DFT results

r²SCAN+rVV10 run on freestanding (010)-oriented antipolar Pbca ZrO2 thin film with a thickness of 6 cation layers, 10.1 × 5.3 × 5.1 Å cell setting, +1.5% equibiaxial strain, adsorbate-free (remark: not checked against measurements) finished: mean Bader charge of the cations in cation layer 1, counted inward from the surface and averaged over the two faces = 2.60 e, mean Bader charge of the cations in cation layer 2, counted inward from the surface and averaged over the two faces = 2.68 e, mean Bader charge of the cations in cation layer 3, counted inward from the surface and averaged over the two faces = 2.68 e